Within HSE06 + spin-orbit coupling, Se2S [#4] is found to have an intrinsic thermopower at 900 K with a scattering rate proportional to the density of states of 354 μV/K.

The 197Au nuclear gamma resonance (NGR) spectrum of Ti5AuGa4 [#123] was studied in r²SCAN, where its Mössbauer quadrupole splitting of gold equals -1.92 mm/s, its principal EFG component V_zz at the Au site equals -18.1 ×10²¹ V/m² and its gold electric field gradient (EFG) asymmetry parameter equals 0.04.

K2P3 [Fmmm] was studied in HSE06 + spin-orbit coupling, where its S_undoped(600 K) equals 71 μV/K and its S_undoped(900 K) equals 173 μV/K.

Within HSE06 + spin-orbit coupling, holes in (NH4)2NaInF6 [Fm-3m] (remark: The holes are so heavy that they may hop rather than move in bands, which the calculation assumes) is found to have a Seebeck coefficient S at T = 600 K and doping concentration 1e+18 cm⁻³ of 936 μV/K, a Seebeck coefficient S at T = 600 K and doping concentration 1e+19 cm⁻³ of 738 μV/K, a Seebeck coefficient S at T = 600 K and doping concentration 1e+20 cm⁻³ of 540 μV/K and a Seebeck coefficient S at T = 600 K and doping concentration 1e+21 cm⁻³ of 341 μV/K.

Within r²SCAN, Pd6Ag2Au [Fmmm] is found to have a principal EFG component V_zz at the Au site of -2.94 ×10²¹ V/m², a gold electric field gradient (EFG) asymmetry parameter of 0.41, a magnitude of the Au quadrupole coupling constant of 38.9 MHz and a highest Au NQR frequency of 20.0 MHz.

Electrons in the conduction band of Sr2TiSnO6 [#12] was studied in HSE06 + spin-orbit coupling, where its peak τ-scaled power factor σS²/τ at 300 K equals 11 ×10¹⁰ W/(m K² s).

Within r2SCAN+rVV10, Ba2Sc2Sb2S [#139] is found to have a C33 of 83.5 GPa.

Fe3NiIr4 [#139] was studied in r²SCAN, where its principal EFG component V_zz at the Ir site equals 11.3 ×10²¹ V/m² and its iridium electric field gradient (EFG) asymmetry parameter equals 0.40.

Within r2SCAN+rVV10, Cs2Cr2USe6 [#12] is found to have a mean Bader charge on cesium atoms of 0.79 e, a mean Bader charge on chromium atoms of 1.26 e, a mean Bader charge on uranium atoms of 1.98 e and a mean Bader charge on selenium atoms of -1.01 e.

Mo2CoPt [#25] was studied in r²SCAN, where its principal EFG component V_zz at the Pt site equals 11.7 ×10²¹ V/m² and its platinum electric field gradient (EFG) asymmetry parameter equals 0.02.

TaVCSe2 [#156] was studied in r2SCAN+rVV10, where its C14 equals 0.1 GPa.

CrRh5Pt2 [I4/mmm] was studied in r²SCAN, where its principal EFG component V_zz at the Pt site equals 3.69 ×10²¹ V/m² and its platinum electric field gradient (EFG) asymmetry parameter equals 0.00.

Within r2SCAN + spin-orbit coupling, electrons in the conduction band of MgZn4Se5 [#156] is found to have a Seebeck coefficient S at T = 600 K and doping concentration 1e+18 cm⁻³ of -332 μV/K, a Seebeck coefficient S at T = 600 K and doping concentration 1e+19 cm⁻³ of -149 μV/K and a Seebeck coefficient S at T = 600 K and doping concentration 1e+20 cm⁻³ of -50 μV/K.

Within r²SCAN, YTi2Si2 [#139] is found to have a θ_CW of 236 K.

K2Zn2Si8O19 [C2] (at 300 K) was studied in r²SCAN, where its phononic part of the thermal conductivity equals 1.6 W/mK, its κ_L (isotopically pure) equals 1.6 W/mK, its κ_L at 100 nm grain size equals 1.5 W/mK, its lattice thermal diffusivity (D_lat) equals 0.78 mm²/s and its heat-capacity-weighted mean anharmonic linewidth relative to frequency (%) equals 2.9.

Within r²SCAN, the 197Au nuclear gamma resonance (NGR) spectrum of BaAu2GaAl [#119] is found to have a Mössbauer quadrupole splitting of gold of 0.71 mm/s, a principal EFG component V_zz at the Au site of 6.66 ×10²¹ V/m² and a gold electric field gradient (EFG) asymmetry parameter of 0.02.

Li2CeBiSe4 [P2/m] was studied in r²SCAN, where its Ce 5d orbital occupancy per atom equals 1.8, its Ce 4f orbital occupancy per atom equals 1.2, its centroid of the occupied Ce 4f PDOS (E_VBM = 0) equals -0.25 eV, its Bi 6s orbital occupancy per atom equals 2.0, its centroid of the occupied Bi 6s PDOS (E_VBM = 0) equals -11.07 eV and its Bi 6p orbital occupancy per atom equals 2.2.

Na2Pb3USe6 [#12] was studied in r2SCAN+rVV10, where its E above hull equals 13 meV atom⁻¹.

Li2VF4 [#74] was studied in r2SCAN + spin-orbit coupling, where its MAE/V equals 0.0077 MJ/m³ and its anisotropy energy E_ani equals 0.0036 meV per magnetic atom.

Ti5Cr [#65] was studied in r2SCAN + spin-orbit coupling, where its MAE/V equals 0.0073 MJ/m³ and its anisotropy energy E_ani equals 0.0016 meV per magnetic atom.

Pt4SnSb3 [#25] was studied in r²SCAN, where its a* equals -3.

Y6MnAl2 [#189] was studied in r2SCAN + spin-orbit coupling, where its MAE/V equals 0.011 MJ/m³ and its anisotropy energy E_ani equals 0.017 meV per magnetic atom.

Mn3GeO4 [#31] was studied in r²SCAN, where its θ_CW equals -986 K.

Within r²SCAN, Sc8RhSn2 [#71] is found to have a θ_CW of 347 K.